Computed values

Formula  Symmetry  System  Functional  Cell volume per atom [Å³/atom]
PtNiSi2  Pm  -1.6% biaxial strain in the (001) plane  SevenNet-l3i5 (machine-learned potential)  13.5
dysprosium copper boride DyCu3B2  P6/mmm, #191  -  r²SCAN  11.9
CdHgS2  Pna21  -  r²SCAN  25.7
Zn2BeSe2Te  P3m1, #156  under biaxial strain of +0.75% in the (10-10) plane  HSE06  23.1
scandium niobium vanadium oxide Sc2NbVO8  Amm2, #38  -  r²SCAN  13.6
FeCo8  I4/mmm  +2% uniaxial strain along [100]  PBEsol  10.6
zinc indium arsenide Zn2InAs2  I4/mmm, #139  -  r2SCAN+SOC  21.5
RuNiAg2Al6 intermetallic  Amm2, #38  -  r²SCAN  14.5